DFT results

ScAg2InO4(10-10) surface [P-3m1, No. 164], 8.4 Å film by HSE06 → calculated band gap 2.02 eV